When rhombohedral AlBP2 (space group R3m) (+1.6% [0001] uniaxial strain, lateral dimensions fixed) is calculated with DFT-PBEsol, the mean NN distance is 2.088 Å, the minimum first-shell distance around B is 1.983 Å and the maximum distance from B to its first-shell neighbors is 2.116 Å.